| Compound | System | Theory | Remark | Shortest bond length Hf-O [Å] | Longest bond length Hf-O [Å] | Bond length Hf-I (to the adsorbate) [Å] |
|---|---|---|---|---|---|---|
| HfO₂(-111) (monoclinic, hydroxylated, 2.3 terminal OH nm⁻² + 2.3 bridging OH nm⁻²) | surface Hf atom (bonded to 6 O, and to I of the adsorbate; 1.8 Å below the adsorbate-free surface's top heavy atom; one of 2 alike) beside reacted SiI4 (split into I3Si (on Hf and O) and I (on Hf)), at a coverage of 0.76/nm² | r2SCAN+rVV10 | other products may be lower | 2.07 | 2.29 | 3.07 |